formula, space group, theory, calculated min. direct gap [eV], calculated Eg (with SOC) [eV]
C16H17NO2, P-1, hybrid DFT (HSE06), 3.89, 3.83